{"formula": "α-cristobalite SiO2(101) with 4.9 single silanols per nm²", "case": "etch step (*O)SnF3 + H2O(g) → *OH + SnF3(OH)(g) (H2O breaking the last Sn-O back bond; once the site has reacted with 2 HF; Sn in place of the reacting Si atom; the site also has a dative bond to *OH), 1.63 nm² cell", "xc": "r2SCAN+rVV10", "remark": "not checked against measurements; a better way to the gas may need less; other bonds change too", "desorption energy E_des of the volatile product [eV]": 1.81}
{"formula": "β-Si₃N₄(0001) with 6.0 surface NH₂ and 6.0 surface NH species per square nanometre", "case": "reaction N-H* + Co(iPr-amd)2 → N-Co(iPr-amd)* + HiPr-amd (first ligand exchange; iPr-amd = N,N'-diisopropylacetamidinato), in-plane supercell area 1.50 nm²", "xc": "ωB97M-V//r2SCAN+rVV10", "remark": "not checked against measurements", "energy of desorption of the gaseous product [eV]": 1.12}
{"formula": "amorphous Si₂N₂O with NH₂, OH and NH surface densities of 1.7, 3.4 and 3.4 nm⁻², respectively", "case": "etch step (*NH)(*O)SiF2 + HF(g) + HF(g) → (*NH)SiF3 + *OH + HF(g) (HF breaking the Si-O back bond, with a second HF as the proton's relay; once the site has reacted with 1 HF), at the Si initially bonded to F at 1.58 and 1.60 Å, O at 1.62 Å and N at 1.68 Å, breaking its 1.62 Å bond, 1.18 nm² cell", "xc": "r2SCAN+rVV10", "remark": "not checked against measurements; a better way to the gas may need less; its edge-sharing tetrahedra may be unusually reactive; one patch of a glass that a learned potential made; one site of one small amorphous model; the surface is metastable, as it has a lower form", "desorption energy E_des of the volatile product [eV]": 0.73}
{"formula": "dimerized silicon (100)-(2×1) with one Si–H bond per dimer atom", "case": "reaction Si-H* + Al(acac)3 → Si-Al(acac)2* + Hacac (ligand exchange on a hydrogen-ended surface), A_cell = 1.18 nm²", "xc": "RPBE//r2SCAN+rVV10", "remark": "not checked against measurements; includes a rearrangement after desorption", "volatile by-product desorption energy [eV]": -1.36}
{"formula": "hydroxylated α-Al2O3(0001), with 15.3 bridging OH per nm²", "case": "reaction O-H* + Sn(tBu)(NMe2)3 → O-Sn(tBu)(NMe2)2* + HNMe2 (first ligand exchange), 1.37 nm² cell", "xc": "r2SCAN+rVV10", "remark": "not checked against measurements; includes a rearrangement after desorption; other bonds change too", "volatile by-product desorption energy [eV]": -0.90}